Within PBEsol on HSE06 geometries, an O-for-N substitution adjacent to the O interstitial in beta-Si₃N₄ [P6₃/m, hexagonal] (charge 0, spin 1/2, on the N site with 3 Si at a mean 1.73 Å, about Cs symmetry, nucleus: N with 3 Si at 1.74 Å, 2.63 Å from the atom with the most spin) is found to have an isotropic part of the nitrogen-14 hyperfine tensor of 0.25 MHz, a ¹⁴N anisotropic hyperfine constant b (A∥ = a + 2b) of 1.26 MHz, a ¹⁴N NQCC of -2.42 MHz and a N↑ − N↓ in the atom's Voronoi cell of 0.021 electrons. Within DD-PBE0 on HSE06 geometries, a Li-for-Ga substitution in wurtzite GaN [P6₃mc, hexagonal] (charge 0, spin 1, about Cs symmetry, nucleus: N with 3 Ga at 1.95 Å and 1 Li at 2.33 Å, with the most spin, mean of 2 alike) is found to have an isotropic part of the nitrogen-14 hyperfine tensor of 11.7 MHz, a ¹⁴N anisotropic hyperfine constant b (A∥ = a + 2b) of 16.6 MHz, a ¹⁴N NQCC of 3.88 MHz and a N↑ − N↓ in the atom's Voronoi cell of 0.714 electrons.